| Formula | Space group | Case | Functional | Remark | Result |
|---|---|---|---|---|---|
| otherwise chlorine-terminated Si(001)-2×1 surface | - | reaction CH3* + H* → CH4(g) (recombinative desorption) at the two atoms of one dimer (Si-CH3 and Si-H), calculated in a cell of 2.36 square nanometers | transition-state theory on HSE06-D3(BJ)//r2SCAN+rVV10 | r2SCAN+rVV10 missed its lab check on barriers; the reference surface relaxed to a lower form | log₁₀(k/s⁻¹) for barrier crossing at 400 °C -6.6; log₁₀(k/s⁻¹) for barrier crossing at 600 °C -1.9; log₁₀(k/s⁻¹) for barrier crossing at 800 °C 1.1; log₁₀(k/s⁻¹) for barrier crossing at 1000 °C 3.1 |
| Cu2O(100) with 5.6 bridging OH per nm² (a model of copper's native oxide) | - | bis(cyclopentadienyl)dimethylhafnium adsorbed, 1.43 nm² cell, gas at 10 Pa | transition-state theory on rev-vdW-DF2//r2SCAN+rVV10 | not checked against measurements | log10(θ) at adsorption-desorption equilibrium for the intact molecule, 250 °C, reactions ignored -7.2 |
| non-crystalline Ga-Zn oxide of metal composition Ga:Zn = 1:2 | - | O atom (bonded to 1 Ga and 2 Zn at 1.83 to 2.01 Å), quenched structure 2, no defects | HSE06 on r2SCAN geometries | such values missed their lab check; a learned potential made the glass | nuclear quadrupole coupling constant C_Q of ¹⁷O 4.06 MHz |
| gas-phase reaction SnMe3(NHtBu) → SnMe3(NH2) + Me2C=CH2 | - | - | transition-state theory on CCSD(T)//PBE0-D3(BJ) | not checked against measurements | common logarithm of the unimolecular rate coefficient in the high-pressure limit (s⁻¹), 200 °C -16.6; common logarithm of the unimolecular rate coefficient in the high-pressure limit (s⁻¹), 300 °C -11.3; common logarithm of the unimolecular rate coefficient in the high-pressure limit (s⁻¹), 400 °C -7.7 |
| AlAs | - | interstitial hydrogen atom (H_i), q = -1, defect density 1×10²⁰ cm⁻³, without phonon-carrier scattering | HSE06 (partly with r2SCAN force constants) + T-matrix and Boltzmann transport | the same calculation in r2SCAN missed its lab check on dopants that give free carriers; the defect's scattering is probably a little low | relative decrease in lattice thermal conductivity κ_L at 300 K 59 %; increase in inverse thermal conductivity at 300 K 14 m K/kW |
| one Bi atom on substrate-free monolayer 1H-MoTe2 with one vacant Mo site | - | adatom at its binding site | r2SCAN+rVV10 | - | Bader partial charge of bismuth 0.45 e; Hirshfeld moment on Bi 0.01 μB; net spin magnetization 1 μB; shortest bismuth–tellurium distance 2.83 angstrom |
| the reaction Al(C2H5)2Br* → Al(C2H5)2* + Br* on Al-terminated Al3Ti(110) | - | - | harmonic transition-state theory on rev-vdW-DF2 | this method missed its lab check on barriers; only an estimate, as no saddle converged; a reactant or product has no intact minimum | log10 of the reverse reaction rate per site in s⁻¹ at unit coverages and 300 °C 12.0 |
| interstitial oxygen in amorphous indium gallium zinc oxide (In:Ga:Zn = 3:1:2) | - | at a site where it rests at charge 0 as a peroxide ion, with O bonded to Ga at 1.95 Å, Zn at 2.38 Å, and O bonded to Zn at 1.98 Å, In at 2.40 Å, In at 2.50 Å | hybrid DFT (HSE06) | a learned potential made the glass; not checked against measurements, and a related check on crystals missed; a single hole may be bound too weakly; one site in one model; includes a lasting rearrangement of the glass | effective correlation energy U -0.86 eV |
| the gas-phase reaction GaH2Br → GaH + HBr | - | - | ωB97M(2)//PBE0-D3(BJ) | not checked against measurements | molar enthalpy of reaction, Δ_rH_m, at 298 K 195.4 kJ mol⁻¹ |
| HF2⁻-induced splitting of Si(OH)3-OSiH3 (SiO2 model cluster) at its Si–O bond under aqueous conditions | - | extra explicit waters: 4, etchant: 1 M, mechanism: associative | ωB97M-V/SMD//B3LYP-D4 | this method missed its lab check | ΔG_RC relative to isolated reactants (T = 25 °C) 16.2 kJ mol⁻¹; ΔG‡(TS1) vs. separated reactants (Si–F formation + H transfer, 25 °C) 51.3 kJ mol⁻¹; G(adduct intermediate) − G(separated reactants) at 25 °C 30.6 kJ mol⁻¹; free-energy change from the separated reactants to the second transition state (Si–O bond scission accompanied by hydrogen transfer) at 25 °C 50.6 kJ mol⁻¹; Gibbs free energy of the product complex relative to the separated reactants at 25 °C 11.4 kJ mol⁻¹ |
| B1 MgO | - | single-domain R-3m phase at 0 K, (111) thin film with +2% in-plane biaxial strain, axes a_pc ≤ b_pc ≤ c_pc, strain held fixed | r2SCAN+rVV10 with PBEsol's Born charges and ε∞ | not checked against measurements; r2SCAN+rVV10 misses the rise in permittivity seen in real (Be,Mg)O films | out-of-plane differential permittivity averaged over fields from −1 to +1 MV/cm 10.4; out-of-plane induced polarization at 1 MV/cm 0.83 μC/cm²; out-of-plane energy storage density at 1 MV/cm 0.42 J/cm³ |
| aqueous [La(NH3)(H2O)7]³⁺ | - | square antiprismatic, singlet | ωB97M-V/SMD//B3LYP-D4 with no outer waters | - | IAO partial charge of La 1.80 e; intrinsic atomic orbital charge on the ammonia ligand 0.17 e; average IAO charge per water ligand 0.15 e; IAO partial charge of the most positively charged hydrogen atom 0.431 e |
| the aqueous cleavage of the Ga-O bond of Ga(OH)2(H2O)-OGa(OH)2(H2O) (a cluster model of Ga2O3) by NH3 | - | 3 further explicit waters, etchant at 1 mol/L, a path on which the metal first binds the new group | ωB97M-V/C-PCM//B3LYP-D4 | this method missed its lab check; includes the metal's uptake of water; the metal may hold too few waters; forms with a further bridge, which can be much lower, were left out | ΔG_RC relative to isolated reactants (T = 25 °C) -36.1 kJ mol⁻¹; ΔG of TS1 for Ga-N bond formation at 25 °C with respect to the separate reactants 4.1 kJ mol⁻¹; Gibbs free energy of the intermediate (bond intact, new non-water ligand on the metal) relative to the separated reactants at 25 °C -22.2 kJ mol⁻¹; relative free energy of TS2 at 25 °C (Ga-O cleavage, separated reactants taken as zero) 4.3 kJ mol⁻¹; Gibbs free energy of the product complex relative to the separated reactants at 25 °C -12.7 kJ mol⁻¹ |
| gas-phase dissociative ionization e⁻ + BF3(thf) → BF2(thf)⁺ + F + 2 e⁻ | - | thf: tetrahydrofuran | ωB97M-V//ωB97X-D3(BJ) | not checked against measurements | 0 K thermochemical threshold energy 11.97 eV |
| fourth transition state in the aqueous cleavage of the Si-N bond of Si(NH2)2F-NH2 (a cluster model of silicon nitride) by F⁻ | - | 3 further explicit waters, etchant at 1 mol/L, associative path; at this point: Si-N breaks | ωB97M-V/SMD//B3LYP-D4 | - | Wiberg bond index of the Si–N bond to the leaving group 0.09; IAO net charge q(Si) of the central atom 1.85 e; IAO charge q(N) of the leaving atom -0.84 e |
| threefold-coordinated N with a dangling bond (bonded to three Ga) near Si3N4/GaN interfaces on polar GaN faces | - | 0.8 Å into the GaN from interface 2, the N face, (000-1), of GaN against Si3N4, total charge +1, reaction: N-H + H on an anion → bare N + H2 | hybrid DFT (HSE06) | one path at one site in one model; the end was held apart, and is no minimum; a lower spin state wasn't relaxed; not checked against measurements | reaction energy 5.76 eV |
| AlN | #186 | recoiling Al atom, wurtzite structure, bonded to 4 N, 192-atom cell at 0 K, kicked along [-0.7 1 -0.3 0.12], 50° from pointing at a bonded neighbour, on a line that passes 0.8 Å from the Al atom 3.0 Å ahead, one trajectory after a recoil of 39.1 eV | HSE06 on r2SCAN geometries | not checked against measurements | stored defect energy after relaxation 11.55 eV |
| Ti at the Σ13 (320)[001] STGB in fcc Cu | - | solute coverage of one atom per 0.69 nm² | DFT (r2SCAN) | only its sign was checked against measurements | Rice-Wang change in cleavage work per impurity atom (negative when embrittling), impurity left in place on cleavage 0.78 eV; change in work of separation per unit area (solute left in its as-cleaved position) 0.18 J/m² |
| Si(NH2)2F-NHSiH3 + H3PO4 reaction in water (Si–N bond breaking, silicon nitride cluster model) | - | no further explicit waters, etchant at 1 mol/L, an alternative to the lowest path found, associative path | DLPNO-CCSD(T)/CBS//B3LYP-D4 plus ωB97M-V/SMD solvation | this method missed its lab check; ωB97M-V's Si-N barriers are far below those from measured etch rates | activation free energy at 25 °C (largest rise from the reactants or any earlier minimum) 54.0 kJ mol⁻¹ |
| InAs (F-43m) with Bi on 1.56% of the As sites (2.8×10²⁰ cm⁻³) | - | periodic array of neutral dopants, at the undoped r2SCAN+rVV10 lattice, no spin-orbit coupling | LAK on r2SCAN geometries | not checked against measurements | number of mobile carriers per dopant in the bands of the host 0.00 |
| reactant complex of the gas-phase abstraction MoH2Cp2 + OH → MoHCp2 + H2O | - | total electron spin 1/2 | PW6B95-D3(BJ)//ωB97X-D3(BJ) | not checked against measurements | ΔH(298 K) relative to separated reactants -123.3 kJ mol⁻¹ |
| α-cristobalite SiO2(101) surface with a single-silanol density of 4.9 nm⁻² | - | reaction O-AlMe(OiPr)* + O3 → O-AlMe(OCMe2-OOOH)* (oxidant's insertion; following O-H* + AlMe2(OiPr) → O-AlMe(OiPr)* + CH4; the grafted Al is bonded to one O and one OH of the surface), cell cross-section 1.63 nm² parallel to the surface | rev-vdW-DF2//r2SCAN+rVV10 | not checked against measurements; a lower path may exist; a spin crossing wasn't calculated; one determinant describes ozone poorly; the saddle covers only part of the step | activation energy from the adsorbed state 0.51 eV; relative energy of the transition state (zero = separated reactants) 0.15 eV |
| PSn3Zr5 | #193 | structure optimized with r2SCAN | PBEsol + Boltzmann transport with a constant relaxation time | the same calculation in r2SCAN missed its lab check on Hall coefficients for a constant mean free path; a component's sign depends on the scattering that is assumed | normal Hall coefficient at 295 K (low field along a, negative for n-type conduction) 6.42 ×10⁻¹⁰ m³/C; low-field ordinary Hall coeff. (295 K, B ∥ c, n-type negative) -2.65 ×10⁻¹⁰ m³/C; ordinary R_H at 295 K (low-field limit, directional average, negative if electron-like) 3.39 ×10⁻¹⁰ m³/C |
| fluorinated α-Al2O3(0001) (15.3 bridging F/nm²) with adsorbed H2O2 | - | intact molecule, surface coverage 0.73 nm^-2 | r2SCAN+rVV10 | - | surface deformation energy 0.01 eV; adsorbate preparation energy 0.00 eV; interaction energy of adsorbate and substrate frozen in their adsorbed geometries -0.24 eV; nonlocal vdW term of the adsorption energy -0.11 eV; adsorption ΔZPE 0.03 eV; highest harmonic vibrational frequency of the adsorbate 3744 cm⁻¹ |
| amorphous SiOCN with 11% H (modelled as Si40O40N18C10H14) | - | reaction Si-C + NH3 → Si-NH2 + H-C of one molecule with one Si-C bond, mean over 3 typical bonds | rev-vdW-DF2 on r2SCAN+rVV10 geometries | the same calculation in r2SCAN+rVV10 missed its lab check on reaction energies; the glass is a bond-switching model | energy of reaction from the separated gas molecule and glass, negative when energetically favored 0.66 eV |
| clean Rh(111) | - | surface Rh atom (bonded to H and 9 Rh; level with the adsorbate-free surface's top heavy atom; one of 6 alike) beside reacted GeH4 (split into GeH (on Rh) and 3 × H (on Rh)), adsorbed at an areal density of 1.01/nm² | RPBE ΔSCF on r2SCAN+rVV10 geometries | its lab check passed, but had no case like this; other products may be lower | Rh 3d5/2 binding energy (referenced to the Fermi level, calibrated to one measured line) 306.83 eV; Rh 3d5/2 BE shift from the substrate signal -0.39 eV |
| peroxo species hosting self-trapped holes (charge state +2) in amorphous In-Ga-Zn-O (cation composition 4:1:1) | - | within a few Å of an O site at E_V, initially d(O–Zn) = 1.92, 1.92 Å and d(O–In) = 2.04 Å | HSE06 (relaxed in HSE06) | a learned potential made the glass; not checked against measurements, and a related check on crystals missed; one site in one model | E_c − ε(2+/0) 1.30 eV; ε(2+/0) − E_v 1.13 eV |
| reaction MoO2(acac)2* → MoO2(CH3C(O)CC(CH3)O)(acac)* + H* on Mo(110) | - | acac: acetylacetonate | r2SCAN+rVV10//rev-vdW-DF2 | the same calculation in rev-vdW-DF2 missed its lab check | E_TS − E_IS, with the adsorbed reactant as initial state 0.68 eV; E_TS relative to the gas-phase reactant -5.99 eV |
| CTi | #225 | randomly placed Ti vacancies, 6% of Ti sites, equivalent to 2.9 per 100 total lattice sites | LDA on PBEsol geometries | - | density of states at the Fermi level 0.27 states/(eV atom) |
| amorphous multicomponent oxide with In, Ga and Zn cations in a mole ratio of 2:2:1 | - | In atom (bonded to 6 O at 2.11 to 2.28 Å), quenched structure 3, no defects | DFT (r2SCAN) | such values missed their lab check, which had only other elements; a learned potential made the glass | ¹¹⁵In NQCC (C_Q) 107 MHz; η (EFG) 0.18 |
| interstitial H in amorphous In-Ga-Zn oxide (In:Ga:Zn = 1:2:1) | - | 171-atom sample no. 7 | r2SCAN + transition-state theory | a learned potential made the glass; the activation energy is too high, to judge by measurements | log10 of the defect diffusion coefficient in cm²/s for charge state +1 at 100 °C -17.7; log10 of the defect diffusion coefficient in cm²/s for charge state +1 at 200 °C -14.2; log10 of the defect diffusion coefficient in cm²/s for charge state +1 at 300 °C -12.0; log10 of the defect diffusion coefficient in cm²/s for charge state +1 at 400 °C -10.5 |
| dissociative electron ionisation of an isolated OsH molecule into Os⁺, neutral H and 2 outgoing electrons | - | - | CCSD(T)//ωB97X-D3(BJ) | not checked against measurements | 0 K thermochemical threshold energy 10.83 eV |